DFT results

At the r2SCAN level, the (100) surface of Mn2CoBe (P42/mnm) shows a work function φ of 4.26 eV. According to r2SCAN, the (112) surface of Li2LaV2O6 (P4/mmm) has a work function φ of 2.92 eV. At the r2SCAN level, the (100) surface of Pd8Sb (I4/mmm) shows a work function φ of 4.86 eV. According to r2SCAN, the orthorhombic Al2 Fe1 Rh1(0 1 4) surface (Pmmn) has a work function φ of 4.63 eV. According to r2SCAN, the trigonal C2 Cr2 Nb1(01-11) surface (P-3m1) has a work function φ of 3.93 eV. According to r2SCAN, the cubic Al3 Mn1(1 1 1) surface (Pm-3m) has a work function φ of 4.22 eV. At the r2SCAN level, the tetragonal Ba2 La1 Nb4 O15 Ru1(1 1 0) surface (P4/mbm) shows a work function φ of 2.66 eV. According to r²SCAN+rVV10, the triclinic C21 N1(0 0 1) surface (P-1) has a work function φ of 3.50 eV.